Computed values

rhombohedral Al₃Ge₂Sb₃ in No. 160 | DFT-HSE06 | calculated Eg: 0.31 eV